InSbF6 (C2/m), -3% uniaxial deformation along [100] by DFT-PBEsol (remark: doubtful) → hole effective mass (harmonic mean over directions) 1.246 m_0
M'-YTaO4 (P2/c), +1.2% shear strain between [010] and [001] by MGGAC → hole effective mass (harmonic mean over directions) 1.991 m_0
Cd2Mg3Te5 (I-4m2) by DFT-PBEsol → hole effective mass (harmonic mean over directions) 0.306 m_0
Al4B3P7 (Imm2) by TASK → hole effective mass (harmonic mean over directions) 0.319 m_0
Li2CsAsI6 (R-3) by DFT (r2SCAN) → hole effective mass (harmonic mean over directions) 1.722 m_0, Voigt–Reuss–Hill shear modulus 5.55 GPa, Hill-averaged Young's modulus 14.09 GPa, C11 24.95 GPa, C12 7.19 GPa
C14H12F4I2N2 (P21/c) by DFT (LDA) → hole effective mass (harmonic mean over directions) 2.760 m_0
C20H16Br2 (P-1), +0.75% (001) biaxial strain by HSE06+D3 (remark: doubtful) → hole effective mass (harmonic mean over directions) 5.972 m_0
LaSeBr (Pnma) by MVS → hole effective mass (harmonic mean over directions) 0.685 m_0